Computed values

compound	method	result
GaP(001)–Cd interface	r²SCAN	interfacial energy 0.76 J m⁻²
Si(001)–Y3Si5 interface, with interfacial Zn	r²SCAN	interfacial energy 0.97 J m⁻²
HfRu on AlGaSb2(110)	r²SCAN	interfacial energy 0.70 J m⁻²
rock salt-type NaCl(001) with a Co(0001) overlayer	r2SCAN+rVV10	interfacial separation 2.82 Å